Calculated properties

## BaMnFeAs2 [I-4m2]
PET-OMat-S (machine-learned potential) results
remark: doubtful: it relaxed to a cell whose proportions differ from the given one's by over 8%
heat of formation: -0.56 eV/atom

## Ti5Al [Cmmm, #65]
GGA-PBEsol results
heat of formation: -0.16 eV/atom

## Mn4Co8Si3Ge [Pm-3m, #221]
GGA-PBEsol results
heat of formation: -0.43 eV/atom

## HfPt4S2Se8 [Cm]
r2SCAN+D3(BJ) results
heat of formation: -0.65 eV/atom

## V2CuNi5 [Cmmm, #65]
SevenNet-l3i5 (machine-learned potential) results
heat of formation: -0.18 eV/atom

## Al5As4Sb [Imm2, #44]
LDA results
remark: doubtful: it includes the strain energy of another functional's geometry
heat of formation: -0.39 eV/atom

## Zr3TiPt4Pd8 [I4/mmm, #139]
r²SCAN results
heat of formation: -0.90 eV/atom

## InAsP2Se6 [P2_1, #4]
GGA-PBEsol results
heat of formation: -0.10 eV/atom

## Ba3SnN [P6_3/mmc, #194]
HSE06 results
remark: doubtful: it includes the strain energy of another functional's geometry
heat of formation: -0.58 eV/atom

## Cd2Zn3STe4 [R3m, #160]
r²SCAN results
heat of formation: -0.56 eV/atom

## Al2Si2P3Br3 [P31m]
rev-vdW-DF2 results
heat of formation: -0.46 eV/atom

## TaPt2Ni [Pmmn, #59]
BLYP results
remark: doubtful: it includes the strain energy of another functional's geometry
heat of formation: -0.60 eV/atom

## RbAgH2Br4 [I222, #23]
TPSS results
remark: doubtful: it includes the strain energy of another functional's geometry
heat of formation: -0.66 eV/atom

## HfAu5 [C2/m, #12]
GGA-PBEsol results
heat of formation: -0.31 eV/atom

## GaAlSeS [P3m1, #156]
LDA results
heat of formation: -0.77 eV/atom

## NaLiC2N2 [Pmc2_1, #26]
r²SCAN results
heat of formation: -0.34 eV/atom

## V2OF4 [C2/c, #15]
vdW-DF2 results
remark: doubtful: it includes the strain energy of another functional's geometry
heat of formation: -3.02 eV/atom

## Cu2InSn [Pmmn, #59]
LDA results
remark: doubtful: it includes the strain energy of another functional's geometry
heat of formation: 0.05 eV/atom

## NaAlSe2 [I4/mcm]
optB86b-vdW results
remark: doubtful: it includes the strain energy of another functional's geometry
heat of formation: -1.05 eV/atom

## Sr3Au2SnPb3 [Cm]
GGA-PBEsol results
heat of formation: -0.55 eV/atom

## Sr3PtGa3Ge2 [P-62m, #189]
HSE06 results
remark: doubtful: it includes the strain energy of another functional's geometry
heat of formation: -0.61 eV/atom

## HfVGa [P4/nmm]
PET-MAD-S 1.6 (machine-learned potential) results
heat of formation: -0.44 eV/atom

## TaCo4Al5 [P4/mmm, #123]
PET-OMat-S (machine-learned potential) results
heat of formation: -0.53 eV/atom

## BaSc4Al5 [P4/mmm]
BEEF-vdW results
remark: doubtful: it includes the strain energy of another functional's geometry
heat of formation: -0.34 eV/atom